| formula | space group | method | result |
|---|---|---|---|
| Gd3BiO4I4 | Amm2 | r²SCAN+rVV10 shifted to the HSE06 gap | long-wavelength refractive index 2.26; optical dielectric constant 5.12; refractive index n (λ = 589 nm) 2.35; Δn(λ → ∞) 0.132; birefringence at a wavelength of 589 nm 0.153; Abbe's number 20 |
| tetragonal RbTl₂ZnBr₅ | #140 | r²SCAN+rVV10 shifted to the HSE06 gap | long-wavelength refractive index 2.04; optical dielectric constant 4.17; refractive index n (λ = 589 nm) 2.12; Δn(λ → ∞) 0.033; birefringence at a wavelength of 589 nm 0.043; Abbe's number 18 |
| monoclinic CsRb₂YCl₆ | #14 | r²SCAN+rVV10 shifted to the HSE06 gap | long-wavelength refractive index 1.61; optical dielectric constant 2.60; refractive index n (λ = 589 nm) 1.63; Δn(λ → ∞) 0.009; birefringence at a wavelength of 589 nm 0.009; Abbe's number 45 |
| tetragonal Cs₂HfIBr₅ | #107 | r²SCAN+rVV10 shifted to the HSE06 gap | long-wavelength refractive index 1.92; optical dielectric constant 3.67; refractive index n (λ = 589 nm) 1.98; Δn(λ → ∞) 0.027; birefringence at a wavelength of 589 nm 0.037; Abbe's number 19 |
| triclinic C₁₂H₁₄Br₂N₂PdS | #2 | r²SCAN+rVV10 shifted to the HSE06 gap | long-wavelength refractive index 1.87; optical dielectric constant 3.51; refractive index n (λ = 589 nm) 1.93; Δn(λ → ∞) 0.212; birefringence at a wavelength of 589 nm 0.242; Abbe's number 22 |
| LuBiO4 | P21/c | r²SCAN shifted to the HSE06 gap | long-wavelength refractive index 2.27; optical dielectric constant 5.16; refractive index n (λ = 589 nm) 2.47; Δn(λ → ∞) 0.090; birefringence at a wavelength of 589 nm 0.109; direct optical absorption onset E_onset at 1 μm⁻¹ 2.28 eV |
| rhombohedral Li₃Co₄O₈ | #166 | r²SCAN+U shifted to the HSE06 gap | long-wavelength refractive index 2.36; optical dielectric constant 5.58; refractive index n (λ = 589 nm) 2.52; Δn(λ → ∞) 0.310; birefringence at a wavelength of 589 nm 0.368; Abbe's number 9.4 |
| rhombohedral Rb₂U₃ZrO₁₂ | #166 | r²SCAN shifted to the HSE06 gap + SOC | long-wavelength refractive index 1.94; optical dielectric constant 3.75; refractive index n (λ = 589 nm) 2.00; Δn(λ → ∞) 0.002; birefringence at a wavelength of 589 nm 0.014; Abbe's number 21 |